Computed values

CHGNet 0.3.0 (machine-learned potential) gives FeCoB2 (Pmn2_1) a V/N of 7.9 A^3/atom.

DFT (PBE) gives Sn5C3 (Pmm2) a V/N of 20.7 A^3/atom.

DFT (PBEsol) predicts that ZrTi4N5 (Immm) has a V/N of 9.8 A^3/atom.

DFT (PBE) predicts that Cd2HgS2Se (P3m1) (+0.8% biaxial strain in the (0001) plane) has a V/N of 27.9 A^3/atom.

rSCAN predicts that ordered Sn0.5Ge0.5 (Pmna) (+0.5% biaxial strain in the (001) plane) has a V/N of 29.0 A^3/atom.

MACE-MPA-0 (machine-learned potential) gives LiPSe2 (C2/m) a V/N of 23.4 A^3/atom.

DFT (PBE) predicts that CuAu-ordered GaP0.5As0.5 (+0.8% biaxial strain in the (001) plane) has a V/N of 22.4 A^3/atom.

optB86b-vdW gives Cd2AsCl (P3m1) (+1% biaxial strain in the (0001) plane) a V/N of 29.7 A^3/atom.